Computed values

## Pt3Ni2Au (P4/mmm), at 5 GPa
HISS results
electronic density of states near the Fermi level (within about 0.2 eV): 0.303 states/eV per atom
electron spin polarization in an energy window around EF: -22.29 %
largest on-site spin moment: 1.426 μB

## AlNaTe₂ (I4̄2d)
hybrid DFT (HSE06) results
volume: 34.0 Å^3/atom